Computed values

C6H11NO2 (space group Pna2_1), at 4 GPa / HSE06+D3 (remark: doubtful: the cell isn't fully relaxed) / mean electron effective mass 1.77 m_e
MoKCs2Cl6 (space group Fm-3m) / PBEsol (remark: doubtful) / mean electron effective mass 1.79 m_e
LiBSe2 (space group I-42d) / r2SCAN+D3(BJ)-ATM+SOC / mean electron effective mass 0.40 m_e
In2Se5 (space group Cc), -3% uniaxial strain along [100], other dimensions held / HLE16 / mean electron effective mass 0.67 m_e
Na2SiN2 (space group C2/m) / MGGAC / mean electron effective mass 0.31 m_e
ZnPbMg2Te4 (space group Cm) / MGGAC / mean electron effective mass 0.37 m_e
CdAuKS2 (space group P2/c), +0.5% uniaxial strain along [100] / vdW-DF / mean electron effective mass 0.45 m_e
C18H14N2O2Se2 (space group P2_1/c) / rVV10 / mean electron effective mass 6.54 m_e
InGa4P2As3 (space group Imm2) / OFR2 / mean electron effective mass 0.06 m_e
Ba4YBiO8 (space group Cmmm) / MVS / mean electron effective mass 0.57 m_e
ZnMgSSe (space group R3m) / PBEsol / mean electron effective mass 0.17 m_e
C8H6Br4 (space group P-1) / LDA (remark: doubtful) / mean electron effective mass 2.48 m_e